Computed values

When a (100)-oriented Sc₂InN₃ surface [C2/m, #12] (4.7 Å film) is calculated with LDA, the surface energy is 2.6 J/m^2.